Simulation summary

compound & symmetry & system & expt. & method & remark & result \\
\hline
IrNiGe & P63/mmc & - & - & PBEsol & - & formation energy from the elements -0.16 eV/atom \\
FeCo3Ni3Ge & P4mm & - & - & PBEsol & - & near-Fermi-level density of states (DOS, window half-width ≈ 0.2 eV) 0.930 states/eV per atom; spin polarization ratio near the Fermi energy -36.83 %; maximum site-projected spin moment 2.504 μB \\
monoclinic Cu$_2$PbO$_2$ & C2/c, #15 & -0.75% biaxial strain in the (001) plane & - & PBE & - & maximum first-shell bond length around copper 1.878 angstrom; perpendicular strain ε$_⊥$ along the (001) normal 0.697 % \\
GeSb2O6 & P-31m & - & - & PBE & - & directionally averaged hole effective mass (harmonic mean) 0.634 m_0 \\
orthorhombic Nb$_2$CN & Pmm2, #25 & - & - & PBEsol & - & near-Fermi-level density of states (DOS, window half-width ≈ 0.2 eV) 0.551 states/eV per atom; average Fermi velocity 3.624 10⁵ m/s \\
monoclinic InGa$_5$As$_3$Sb$_3$ & Cm, #8 & - & - & PBEsol & - & unit cell dimension a 15.67 angstrom; b lattice parameter 4.206 angstrom; unit-cell edge length c 10.01 angstrom; mass per unit volume 5.509 g/cm^3; avg. NN distance r$_{NN}$ 2.522 angstrom; ∠(a, c) of the conventional cell 105.8 deg \\
Bi2GaSbTe6 & - & sheet & - & HSE06 & - & computed minimum direct band gap 1.072 eV \\
tetragonal Hf$_5$CrIn$_2$ & I4/mcm, #140 & - & - & PBE & - & total magnetic moment per atom 0.00 μB/atom \\
rhombohedral Ti$_4$CrFe$_2$Pt & R3m, #160 & on the lattice of Ti4CrFe2Ni & - & PBE & doubtful & near-Fermi-level density of states (DOS, window half-width ≈ 0.2 eV) 0.313 states/eV per atom \\
rhombohedral BiFeO3 & R3c & - & - & PBEsol & - & wavenumber of the lowest-lying optical phonon at the Brillouin zone centre (negative if imaginary) 89.72 1/cm \\
CoNiGeSi & P4mm & - & - & LDA & - & formation energy from the elements -0.40 eV/atom \\
bcc Li & - & - & shear modulus = 4.23 GPa (bcc), Young's modulus = 11.4 GPa (β (bcc, A2)), C11 = 13.5 GPa (cubic, single crystal, 298 K, adiabatic), C12 = 11.4 GPa (bcc, 298 K) & LDA & - & near-Fermi-level density of states (DOS, window half-width ≈ 0.2 eV) 0.476 states/eV per atom; average Fermi velocity 8.204 10⁵ m/s; G$_{VRH}$ 4.82 GPa; E$_{Hill}$ 13.16 GPa; elastic stiffness coefficient c$_{11}$ 16.81 GPa; elastic stiffness coefficient c$_{12}$ 16.01 GPa \\